DFT results

Q: What does r2SCAN give for barium phosphide (100) in I-42d, no. 122 (remark: may be polar)?
A: The E_surf is 0.53 J/m².